First-principles data

[revTPSS] Zr2Zn3Al3 in Pmmm, +1.5% biaxial strain in the (100) plane: electronic DOS in a window of about ±0.2 eV centered on the Fermi energy = 0.305 states/eV per atom